Task: estimate the PBEsol result for V2W(10-10) surface (P63/mmc) (film 8.5 angstroms in thickness).
Answer: vacuum work function 4.6 eV

Q: What does HSEsol give for CV2(110) surface (Pbcn) (film 7.1 angstroms in thickness)?
A: The vacuum work function is 2.9 eV.

Q: What does r²SCAN give for YPt2Cu2(100) surface (I4/mmm) (film 7.5 angstroms in thickness)?
A: The vacuum work function is 4.0 eV.

Q: What does r²SCAN give for the (110) surface of V3Cr5 (P4/mmm) (10.1 Å film)?
A: The vacuum work function is 4.8 eV.

Q: What does LDA give for Rb2HgGeSe4(001) surface (I-42m) (film 10.4 angstroms in thickness)?
A: The vacuum work function is 5.3 eV.

Task: estimate the PBEsol result for the (100) surface of IrPdGe2 (Pmn21) (10.9 Å film).
Answer: vacuum work function 4.7 eV

Q: What does LDA give for a (11-20) film of Mg2YAs2 (about 11 Å thick (on the ordered crystal's own axes), with Cd for the outermost Mg)?
A: The vacuum work function is 4.3 eV.

Task: estimate the r²SCAN+D3(BJ)-ATM result for Cs2RbNbOF5(100) surface (I4mm) (film 6.6 angstroms in thickness).
Answer: vacuum work function 1.9 eV

Task: estimate the PBEsol result for the (11-20) surface of Ba2Rh (P-3m1) (8.8 Å film).
Answer: vacuum work function 2.4 eV

Q: What does optB88-vdW give for L12 TiIr3(111) surface (film 6.6 angstroms in thickness)?
A: The vacuum work function is 5.3 eV.

Q: What does PBEsol+SOC give for a (0001)-oriented film of Ti3Mo2 (parent-cubic {111} orientation, with a thickness of about 9 Å)?
A: The vacuum work function is 3.8 eV.

Task: estimate the PBEsol result for Ni3Sb2As2(010) surface (P21/c) (film 15.9 angstroms in thickness).
Answer: vacuum work function 4.7 eV

Task: estimate the r²SCAN result for a (010) film of Au4CuGa (about 11 Å thick ({001} on the underlying tetragonal axes), with Ag for the outermost Au).
Answer: vacuum work function 4.2 eV

Q: What does r²SCAN+SOC give for the (11-20) surface of Hf4ZnAlN2 (P-6m2) (8.0 Å film)?
A: The vacuum work function is 3.2 eV.

Task: estimate the r²SCAN result for Sc5SiS4(110) surface (I4/m) (film 5.8 angstroms in thickness).
Answer: vacuum work function 2.8 eV

Task: estimate the r²SCAN+SOC result for Ti2TaMo2(0001) surface (R-3m) (film 4.6 angstroms in thickness).
Answer: vacuum work function 3.7 eV

Task: estimate the r²SCAN+SOC result for VRh3Ga2(110) surface (P4/mmm) (film 4.0 angstroms in thickness).
Answer: vacuum work function 4.6 eV

Q: What does MS-B86bl give for Ru4AuAl5(110) surface (P4/mmm) (film 8.6 angstroms in thickness)?
A: The vacuum work function is 4.7 eV.

Task: estimate the HSE06 result for the (001) surface of Au4Al (I4/m) (9.5 Å film).
Answer: vacuum work function 4.4 eV

Task: estimate the HSE06 result for PdAu6In2(010) surface (C2/m) (film 6.2 angstroms in thickness).
Answer: vacuum work function 4.7 eV

Task: estimate the HSE06 result for a (010)-oriented film of Mg5Rh6Bi (approx. thickness: 13 Å, orientation: {110} (parent cubic basis), substitution: Li for outermost Mg).
Answer: vacuum work function 4.0 eV

Task: estimate the MVS result for Zr2AuB2(110) surface (Cmmm) (film 6.1 angstroms in thickness).
Answer: vacuum work function 3.1 eV

Task: estimate the mBEEF result for NbFeNiGa(100) surface (I-4m2) (film 7.7 angstroms in thickness).
Answer: vacuum work function 4.3 eV

Q: What does SOGGA give for Ca4PdIn(001) surface (C2/c) (film 8.4 angstroms in thickness)?
A: The vacuum work function is 2.8 eV.

Q: What does vdW-DF-cx give for the (110) surface of TiNbPdZn (P4mm) (7.9 Å film)?
A: The vacuum work function is 3.8 eV.

Q: What does PBEsol give for Ba2Cu4Zn5(001) surface (C2/m) (film 6.2 angstroms in thickness)?
A: The vacuum work function is 3.1 eV.

Q: What does LDA give for a sheet of Ti2ZrMoSe8 (C2/m) (2 layers) (remark: doubtful)?
A: The vacuum work function is 5.6 eV.

Q: What does MGGAC give for YSc2Ir3(110) surface (P4/mmm) (film 6.8 angstroms in thickness)?
A: The vacuum work function is 4.2 eV.

Task: estimate the HSE03 result for TiMoSi4(001) surface (C2/m) (film 21.2 angstroms in thickness).
Answer: vacuum work function 4.3 eV

Task: estimate the PBEsol result for a (0001)-oriented film of CrAl3 (thickness ≈ 9 Å).
Answer: vacuum work function 4.4 eV

Task: estimate the r²SCAN result for a (001)-oriented film of WCr2 (~13 Å thick, outermost Cr replaced by Mo).
Answer: vacuum work function 4.1 eV

Q: What does PBEsol give for Mn3P(110) surface (I-4) (film 12.4 angstroms in thickness) (remark: doubtful)?
A: The vacuum work function is 4.5 eV.